DFT results

Mn3 Zn11 (No. 71) was studied in MACE-MPA-0 (machine-learned potential), where its lowest zone-center optical phonon frequency (negative if imaginary) equals 31.06 cm-1.

Within DFT-PBEsol, Nb1 Se1 (No. 129) is found to have a cell volume per atom of 17.6 Å³ per atom.

Within DFT-r2SCAN, Cd2 O3 Sn1 (No. 164) is found to have a N(E) within ~0.2 eV of EF of 0.096 states/eV per atom.

F6 Ir1 Mg1 (No. 148) was studied in SevenNet-0 (machine-learned potential), where its C44 equals 37.27 GPa, its Voigt-Reuss-Hill Poisson ratio ν_VRH equals 0.116, its polycrystalline longitudinal elastic wave velocity vl equals 3.417 km s⁻¹, its polycrystalline transverse sound velocity equals 2.252 km s⁻¹ and its θD from elastic constants equals 304.5 K.

Within evGW0@r2SCAN, Mg4 Mo3 N8 W1 (No. 44) is found to have a calculated Eg (direct) of 2.303 eV.

Ti8NiHg3 (P4/mmm) was studied in DFT-PBEsol, where its ΔHf equals -0.20 eV atom⁻¹.

Cd1 Hg1 Se3 Te1 Zn2 (No. 8) (Cm order with 67% unlike pairs) was studied in DFT-PBEsol, where its cell volume per atom equals 26.7 Å³ per atom.

Within DFT-PBEsol, Mo2 Ru3 Ti1 (No. 187) is found to have a cell volume per atom of 14.3 Å³ per atom.

CmCl3 (P63/m) (+1.2% shear strain between [11-20] and [1-100]) was studied in r2SCANh, where its calculated bandgap energy equals 5.32 eV.

Within DFT-PBEsol, Sn6Si3C (R3m) is found to have a ΔHf of 0.41 eV atom⁻¹.

Within PBEsol+SOC, Dy1 Li2 Pb1 (No. 225) is found to have a N(E) within ~0.2 eV of EF of 1.888 states/eV per atom, a highest spin moment of any atom of 4.375 μB and a maximum magnitude of the site-projected orbital moment of 3.183 μB.

hexagonal Co₃N (-0.8% biaxial strain in the (10-10) plane) was studied in DFT-HSE06, where its N(E) within ~0.2 eV of EF equals 0.098 states/eV per atom, its spin polarization P close to the Fermi level equals 27.91 % and its highest spin moment of any atom equals 1.472 μB.

Al6 Hf1 Y3 Zn2 (No. 160) was studied in DFT-r2SCAN, where its ΔHf equals -0.50 eV atom⁻¹.

Co1 Fe8 Ni3 (No. 10) (on the lattice of CoFe8Pt3) was studied in HSEsol, where its N(E) within ~0.4 eV of EF equals 0.358 states/eV per atom, its spin polarization P close to the Fermi level equals -34.64 % and its highest spin moment of any atom equals 3.424 μB.

Within optB88-vdW, La1 N1 Pb1 (No. 129) is found to have a cell volume per atom of 26.3 Å³ per atom.

Er1 Ga3 Pt4 Sr2 (No. 115) was studied in DFT-PBEsol, where its a equals 4.291 Å, its cell length c equals 11.18 Å, its ρ_calc equals 10.75 g/cm^3 and its average nearest-neighbor distance ⟨dNN⟩ equals 2.722 Å.